Simulation summary

α-AlF3(11-20), ligand transfer F* + SiHCl(CH3)2 → Cl* + SiHF(CH3)2, which hands Cl to a top Al atom (originally bonded to 5 F), 1.39 nm² cell by RPBE//r2SCAN+rVV10 (remark: not checked against measurements) → energy of the most strongly bound state found relative to the separated reactants -0.52 eV